DFT results

DFT-r2SCAN predicts that Ni₂SnAs in P6̄m2 (element: Sn) has a range of the isomer shifts of ¹¹⁹Sn's sites of 0.00 mm/s and a quadrupole splitting of ¹¹⁹Sn of 0.79 mm/s.